| crystal | symmetry | system | method | mean NN distance [angstrom] | film thickness t from the outermost nuclear positions [angstrom] | shortest interatomic contact [angstrom] |
|---|---|---|---|---|---|---|
| La2 N3 O1 Ta1(1 0 0) surface | Immm | film 4.0 angstroms in thickness | HSE06 | 2.094 | 3.285 | 1.882 |
| Sc2ZrN2 | R-3m | (11-20) surface, 8.0 Å film | r2SCAN | 2.120 | 6.489 | 2.019 |
| C1 N2 Ti3(1 1 0) surface | Cmcm | film 8.0 angstroms in thickness | r2SCAN | 2.000 | 7.503 | 1.919 |
| Cr1 Ti2 Zn1(1 1 0) surface | P4/mmm | film 8.7 angstroms in thickness | r2SCAN | 2.540 | 6.474 | 2.442 |